First-principles data

When the reaction N-H* + HfCl4 → N-HfCl3* + HCl at a full inhibitor layer of trichloro(propyl)silane (bound by Si(nPr)Cl3 + H* → SiC3H7Cl2* + HCl; 2.6 per nm²) on a-Si$_3$N$_4$ slab terminated by NH$_2$ (4.3 nm⁻²) and NH (4.3 nm⁻²) (lateral cell area: 1.16 nm²) is calculated with HSE06-D3(BJ)//r²SCAN+rVV10 (remark: not checked against measurements; its edge-sharing tetrahedra may be unusually reactive; one patch of a glass that a learned potential made; the slab has a lower form), the reaction energy to the adsorbed products, relative to the separated reactants is 0.26 eV and the ΔE$_{rxn}$ (separated reactants → separated products) is 0.52 eV.

We ran DFT-r2SCAN on P42/nmc tetragonal Hf$_{0.5}$Zr$_{0.5}$O$_2$, Ba on 9.38% of cation sites, compensating O vacancies on 4.69% of O sites (fully relaxed, single Zr$_{15}$Hf$_{14}$Ba$_3$O$_{61}$ SQS) (remark: not checked against measurements; the tetragonal cell is distorted, and is tetragonal only on average) and found that its average high-frequency dielectric constant ε$_∞$ is 4.75.

We ran HSE06 ΔSCF on r²SCAN geometries on the point defect La$_\text{Sr}$ in tetragonal TiSrO$_3$ (space group I4/mcm) (charge +1, atom: O with 2 Ti at 1.96 to 1.99 Å, 1 La at 2.58 Å and 3 Sr at 2.73 to 2.97 Å, 2.6 Å from the defect) (remark: such values missed their lab check) and found that its O 1s core-level shift relative to the same site in the perfect crystal is 0.06 eV and its O 1s binding energy minus its site-averaged value in the defect-free lattice is 0.05 eV.

When the appearance of F⁺ from gaseous WF$_3$(NH$_2$) under electron impact (co-products: WF$_2$(NH$_2$) + 2 e⁻) is calculated with PBE0-D3(BJ)//ωB97X-D3(BJ) (remark: not checked against measurements; a ground state's spin is unsure), the thermochemical onset at 0 K is 22.49 eV.

We ran RPBE on r²SCAN+rVV10 geometries on one Re atom on free-standing monolayer 1T-HfS2 with two S vacancies, one in each face and as close as they can be (remark: the same calculation in r2SCAN+rVV10 missed its lab check) and found that its relative energy of the deepest site (zero: adatom on pristine sheet) is -1.37 eV and its ΔE$_{TS}$ for passing through the sheet (ref. adatom on pristine sheet) is -0.15 eV.

When rutile TiO$_2$ with 2 Al_Ti and 1 V_O per 8-f.u. cell (most energetically favorable configuration examined, (001) film with +1% biaxial misfit strain, symmetry Cm, ideal rutile parent-cell axes a ≤ b, constant-strain monodomain response at 0 K) is calculated with r²SCAN+rVV10 with PBEsol's Born charges and ε∞ (remark: this method missed its lab check; undoped rutile TiO2 comes out much too soft), the smallest principal value of the zero-frequency dielectric tensor is 26.8, the intermediate principal value of the static permittivity tensor is 29.5 and the largest principal component of the total (electronic + ionic) static dielectric tensor is 70.8.

We ran ωB97M-V//ωB97X-D3(BJ) on gaseous ZrCp2 (name: bis(cyclopentadienyl)zirconium) and found that its multiplicity of the electronic ground state is 3.

We ran DFT-r2SCAN on wurtzite-structure GaN containing 12.5 at.% magnesium and 12.5 at.% titanium relative to total cations (fully relaxed, single Ga$_{36}$Mg$_6$Ti$_6$N$_{48}$ SQS) (remark: not checked against measurements) and found that its a-axis lattice parameter is 3.225 Å and its lattice constant c is 5.183 Å.

We ran r²SCAN on an unrelaxed geometry taken from a crystal on gaseous Nb(C7H7)(C5H4Me) (C7H7 has SMILES C1=CC=C[CH-]C=C1) (from the crystal with space group P21/c, 4 formula units per primitive cell, hypothetical packing copied from the Ta analogue) and found that its energy of the S = 3/2 state relative to the S = 1/2 state is 296 kJ/mol.

When the transition-state structure for vapor-phase formation of CH$_3$CH$_2$OSiH$_2$OSiH$_2$OSiH$_2$OH from CH$_3$CH$_2$OH and cyclo-(OSiH$_2$OSiH$_2$OSiH$_2$) (singlet path; second reactant: a molecular model of a siloxane ring of three Si; surface modeled: silica) is calculated with ωB97X-D3(BJ), the breaking hydrogen–oxygen bond distance is 1.12 Å, the H–O Mayer BO (bond being broken) is 0.59, the breaking silicon–oxygen bond distance is 2.01 Å, the Si–O Mayer BO (bond being broken) is 0.58, the forming H–O bond length is 1.30 Å and the Mayer bond index for the forming H-O bond is 0.34.

When V_O in a-Ga-Zn-O (Ga:Zn = 2:1) (E$_F$ at CBM, ½O$_2$ as reference state, 168-atom structure no. 2) is calculated with DD-PBE0 (remark: a learned potential made the glass; not checked against measurements), the minimum formation energy among the sites for charge +2 is 4.59 eV and the minimum formation energy among the sites for charge 0 is 2.95 eV.

We ran rev-vdW-DF2 on one Mg atom replacing one Si atom 1.9 Å under the Si-terminated (011) face of PtSi (axis convention b < a < c) (remark: this method missed its lab check on pure metals) and found that its substitutional energy of Mg at the Si site (μ_Mg and μ_Si from the pure solids) is 0.06 eV and its segregation energy E$_{seg}$ with respect to the same type of site at a depth of 5.1 Å (negative if this site is favoured) is 0.52 eV.

We ran DFT-r2SCAN on a Ga atom (bonded to 5 O; 3.93 Å from the defect) at an O vacancy holding two H (charge 0; as two H on metals; the missing O was bonded to 1 In, 1 Ga and 2 Zn; nearest metals Ga at 1.9 Å, Zn at 2.2 Å, In at 2.4 Å, Zn at 2.5 Å and Ga at 3.5 Å) in amorphous InGaZnO$_4$ generated with a cooling rate of 3 K/ps (remark: not checked against measurements; a learned potential made the glass; with the core hole its sign may differ) and found that its Ga 1s binding energy shift without final-state effects, relative to the Ga average in the defect-free film is -0.60 eV and its initial-state ΔBE(Ga 1s) vs. the same atom without the defect is 0.00 eV.

We ran DFT-HSE06 on a Zn vacancy near the buried interface between amorphous HfO$_2$ (top) and amorphous InGaZn$_4$O$_7$ (bottom) (a-InGaZn$_4$O$_7$ side of interface 1, d = 2.2 Å) (remark: one site in one model; shallow levels aren't counted; the defect moves or rebonds away from this site; includes a wider rearrangement of the stack) and found that its equilibrium charge state for E$_F$ = E$_{VBM}$ of a-InGaZn$_4$O$_7$ is 2 e and its stable charge state with the Fermi level at the conduction band minimum of a-InGaZn$_4$O$_7$ is -2 e.

We ran r²SCAN+rVV10//rev-vdW-DF2 on CuH* + H* -> Cu* + H$_2$* on copper(111) (remark: this method puts whole depositions too far uphill) and found that its ΔE of reaction with adsorbates at infinite separation is 0.46 eV.

We ran r²SCAN + harmonic transition-state theory on H migration by the interstitial mechanism in TiSi2 (space group Fddd) (no tunneling, direction unspecified) (remark: not checked against measurements) and found that its D$_D$/D$_H$ at 100 °C is 0.75, its D$_D$/D$_H$ at 400 °C is 0.73 and its D$_D$/D$_H$ at 800 °C is 0.71.